DFT results

compound	symmetry	case	theory	remark	γ_surf [J/m2]
Au7Zn	I4/mmm	(112) surface plane	r²SCAN	perhaps lowered by a distortion	0.9
Cs2BiInS4	P2/c	(10-1) surface	r2SCAN+rVV10	-	0.3
MgPdTeO6	P321	(11-21) surface plane	r²SCAN	may be polar	1.4
Ta2GeC	P63/mmc	(10-11) surface plane	r²SCAN	-	2.2
Li2Ti5B12	R-3m	(0001) surface	r2SCAN+rVV10	-	0.3
K3La(O2)3	P213	(100) surface plane	r²SCAN	-	0.4
Be6BN4	R3m	(10-11) surface plane	r²SCAN	may be polar	1.5
NaZr2S3	P-3m1	(01-12) surface plane	r²SCAN	-	0.5
MnSc2O4	Fd-3m	(100) surface plane, another termination	r2SCAN+U	may be polar	1.7
VFe2Co3Pd6	P4/mmm	(001) surface plane	r²SCAN	-	1.7
TiMo3C4	Pm	(11-2) surface	r²SCAN	-	2.2
RhPt6Ge	Amm2	(119) surface	r²SCAN	-	1.6
Cu2HfI6	P21/c	(110) surface plane	r2SCAN+rVV10	-	0.2
CsPb	I41/acd	(001) surface	r2SCAN+rVV10	-	0.3
Li2Ag8Pb5Mg5S20	I-4	(121) surface	r²SCAN	perhaps lowered by a distortion	0.4
ZrAs2	I4/mcm	(110) surface plane	r²SCAN	-	1.2